Computed values

With derived from Berry phases for the Born charges (r2SCAN+U), we obtain for Ca₂NiWO₆ (P2₁/c, No. 14) a maximum principal value of the tungsten Born effective charge tensor of 7.66 e.
Calculations on bismuthinite (Bi₂S₃) (Pnma, No. 62) with a photodiode's simulation (drift-diffusion, with HSE06's gap and carriers and r2SCAN+rVV10's spectrum) yield a bandwidth-efficiency product of 0.00 GHz and a quantum efficiency at a wavelength of 850 nm of 0.00 %.
With r²SCAN, we obtain for Ta₆Co₇ μ phase a rigidity modulus of 103 GPa and an elastic modulus (E) of 265 GPa.
With GGA-PBEsol, we obtain for Sc₇Ru₂Te₂ (Imm2, No. 44) an enthalpy of formation of -0.7 eV/atom.
Calculations on a (110)-oriented surface of Y₂SbTe (P4/mmm, No. 123) with r²SCAN yield a workfunction of 3.2 eV.
Calculations on Ti₂NbSn (P4₂/mmc, No. 131) with r2SCAN, from the optical spectrum yield an ω_p,intra of 3.27 eV.
With vdW-DF3-opt2, we obtain for BaCu (P6₃/mmc, No. 194) an enthalpy of formation of -0.1 eV/atom.
With r2SCAN+rVV10, we obtain for Al₅As₃S₃ (Pmm2, No. 25) a magnetic moment of 0.0 μB/atom.